Simulation summary

| crystal | symmetry | case | theory | atomic volume [A^3/atom] |
|---|---|---|---|---|
| TaIrGe | F-43m | +2% biaxial strain in the (110) plane | SCAN+rVV10 | 17.7 |
| Al3IrFe2 | P4/mmm | - | SevenNet-l3i5 (machine-learned potential) | 12.4 |
| ScCsTe2 | R-3m | - | LDA | 33.1 |
| Cd2B | P-3m1 | - | r²SCAN | 16.3 |